| formula | space group | method | shortest interatomic distance involving Rh [Å] |
|---|---|---|---|
| SrRh2SiGe | Cm, #8 | DFT (r2SCAN) | 2.353 |